First-principles data

* ordered Mg0.5Zn0.5Se (space group P3m1, No. 156): DFT (PBE) hole mass (harmonic mean over directions) 0.383 m_e
* brucite MgH2O2 (space group P-3m1, No. 164): DFT-LDA lowest optical phonon at the zone centre (negative if imaginary) 295.4 cm⁻¹
* VO2, nanosheet: DFT (PBE) mean distance to the nearest neighbour 1.945 Å, height between the outermost atoms 2.264 Å, lattice constant a 2.740 Å, mean distance from the O site to its 3 nearest neighbours 1.945 Å
* Zn2HgBeTe4 (space group Pm, No. 6), (001) in-plane biaxial strain of +3%: DFT (PBEsol) volume 28.9 Å³ per atom
* ordered Sc0.5In0.5N (space group P3m1, No. 156), (0001) in-plane biaxial strain of -1%: revPBE+D3(BJ)-ATM volume 14.8 Å³ per atom
* cubic WO3, uniaxially strained by +1.6% along [001], zero transverse strain: DFT (PBEsol) lowest optical phonon at the zone centre (negative if imaginary) -346.4 cm⁻¹
* ordered Cd0.2Hg0.8S (space group R3m, No. 160): PET-OMAD-S (machine-learned potential) volume 25.2 Å³ per atom
* ordered In0.8Ga0.2P0.2As0.8 (space group R3m, No. 160), uniaxial strain ε = -1.2% along [0001]: DFT (PBEsol) lattice constant a 4.230 Å, lattice constant c 51.08 Å, density 5.411 g/cm³, mean distance to the nearest neighbour 2.543 Å, shortest distance from P to its first shell of neighbours 2.351 Å, longest distance from P to its first shell of neighbours 2.566 Å
* Ta4ZrC5 (space group R-3m, No. 166), uniaxial strain ε = +0.8% along [0001]: r2SCAN meta-GGA density of states within about 0.2 eV of the Fermi level 0.273 states/eV per atom, energy relative to the unstrained cell 1.097 meV/atom, uniaxial stress, positive in tension 3.682 GPa
* PbRbI2Br (space group P4/mmm, No. 123), 2 GPa: DFT-LDA mean electron effective mass 0.14 electron masses
* B3 AlP: PET-OMat-S+D3(BJ) (machine-learned potential) bulk modulus 88 GPa [observed: bulk modulus = 95 GPa]
* delta-WN: PET-OMat-S (machine-learned potential) elastic Debye temperature 450.2 K
* wurtzite CdSe (space group P63mc, No. 186): r2SCAN meta-GGA mean electron effective mass 0.10 electron masses [observed: electron mass = 0.13 m_e (at Γ)]
* NiCoB2 (space group Pmn21): DFT (PBE) formation energy -0.32 eV per atom
* ordered Cd0.8Hg0.2Se (space group I-4m2, No. 119): DFT (PBEsol) lowest optical phonon at the zone centre (negative if imaginary) 23.24 cm⁻¹
* OsZnAs2 (space group R3m, No. 160): MACE-MPA-0 (machine-learned potential) volume 22.8 Å³ per atom